First-principles data

PBEsol ΔSCF on r2SCAN+rVV10 geometries run on bare AlN (101̄0) substrate, surface Al atom (bonded to 3 N, and to Cl of the adsorbate; level with the adsorbate-free surface's top heavy atom) beside reacted SiHCl3 (split into Cl2HSi (on Al and N) and Cl (on Al)), surface concentration Γ = 1.08 nm⁻² (remark: its lab check passed, but had no case like this; other products may be lower) finished: Al 2p3/2 chemical shift referenced to the substrate's own Al 2p3/2 line = 1.15 eV
RPBE ΔSCF on r2SCAN+rVV10 geometries run on adsorbate-free Cu(111), Al atom (in C2H6Al; bonded to 2 C, and to 3 Cu of the surface) of the adsorbed product of the step AlMe3 → AlMe2* + Me*, surface concentration Γ = 1.14 nm⁻² (remark: not checked against measurements; the product may have lower forms) finished: core-level Al 2p3/2 binding-energy shift (relative to Al bonded to 3 C in gaseous AlMe3, after adding the adsorbate-free surface's work function) = -2.26 eV
HSE06 ΔSCF on r2SCAN+rVV10 geometries run on bare monoclinic HfO2(001), Al atom (bonded to 3 Cl, and to 2 O of the surface) of intact adsorbed AlCl3, coverage 0.95 per nm² (remark: not checked against measurements; the surface is metastable, as it has a lower form; at best metastable, as a reacted form is lower) finished: Al 2p3/2 BE shift from Al with 3 bonded Cl neighbors in AlCl₃ vapor = -2.86 eV
HSE06 ΔSCF on r2SCAN+rVV10 geometries run on α-Al₂O₃ (0001) (hydroxylated, bridging OH: 15.3 nm⁻²), Al atom (in CH3AlClO3; bonded to O and Cl, and to 3 O of the surface) of the adsorbed product of the step O-AlMeCl* + O3 → O-AlCl(OOOMe)* (earlier: AlMe2Cl monomer binds at O-H and loses Me as CH4), surface concentration Γ = 0.73 nm⁻² (remark: not checked against measurements; the product may have lower forms) finished: Al 2p3/2 binding energy shift relative to Al bonded to 2 C and Cl in gas-phase AlMe2Cl = -2.03 eV
PBEsol ΔSCF on r2SCAN+rVV10 geometries run on bare RuAl (110) substrate, surface Al atom (bonded to 6 Ru and 3 Al, and to 2 C of the adsorbate; 0.2 Å below the adsorbate-free surface's top heavy atom) beside intact adsorbed RuCp2, surface concentration Γ = 1.00 nm⁻² (remark: its lab check passed, but had no case like this; partly dissociated, with a bond stretched by over 18%; at best metastable, as a reacted form is lower) finished: Al 2p3/2 chemical shift referenced to the substrate's own Al 2p3/2 line = 0.36 eV
r2SCAN ΔSCF on r2SCAN+rVV10 geometries run on hydroxylated hexagonal La2O3(0001), with 10.0 OH per nm², Al atom (in C3H8AlO2; bonded to 2 O, and to 2 O of the surface) of the adsorbed product of the step O-AlMe(OiPr)* + H2O → O-Al(OH)(OiPr)* + CH4 (earlier: AlMe2(OiPr) monomer binds at O-H and loses Me as CH4), coverage 0.83 per nm² (remark: not checked against measurements; one of several forms of this termination; the surface is metastable, as it has a lower form; the product may have lower forms; a little less sure, as it converged slowly) finished: Al 2p3/2 BE shift from Al coordinated to O and 2 C in dimethylaluminum isopropoxide (DMAI) vapor = -2.22 eV, ΔE_FS, final-state contribution to the Al 2p3/2 BE shift relative to Al bonded to O and 2 C in gaseous DMAI = -1.00 eV
HSE06 ΔSCF on r2SCAN+rVV10 geometries run on β-Si₃N₄(0001) surface with 6.0 F and 6.0 NH per nm², Al atom (bonded to O and 2 C, and to F of the surface) of intact adsorbed AlMe2(OiPr), surface concentration Γ = 0.67 nm⁻² (remark: not checked against measurements; at best metastable, as a reacted form is lower) finished: Al 2p3/2 BE shift from Al coordinated to O and 2 C in dimethylaluminum isopropoxide (DMAI) vapor = -0.99 eV